* porous OSG low-k dielectric (SiCOH) with Si:CH3 = 3:2 (represented by Si27C18O45H54), reaction Si-O + H2O → Si-OH + H-O of one molecule with one Si-O bond, at one 1.63 Å bond picked for a low product, with the attacked Si bonded to 3 O and 1 C, and the leaving O to 2 Si at an angle of 160° to the bond: r2SCAN+rVV10 (remark: the glass is a bond-switching model; rough, as the saddle's unstable mode wasn't resolved) zero-point correction to the transition-state energy (relative to the free gas and the empty glass) 0.04 eV
* a-SiC:H with 42 at.% H (modeled as Si40C44H60), reaction Si-Si + HF → Si-F + H-Si of one molecule with one Si-Si bond, at one 2.21 Å bond picked as typical, with the attacked Si bonded to 1 H, 2 C and 1 Si, and the leaving Si to 3 C and 1 Si at angles of 88°, 100° and 115° to the bond: r2SCAN+rVV10 (remark: the glass is a bond-switching model; other bonds change too; the attacked bond doesn't fully break) zero-point correction to the transition-state energy (relative to the free gas and the empty glass) -0.04 eV, zero-point correction to the reaction energy (from the free gas and the empty glass) 0.08 eV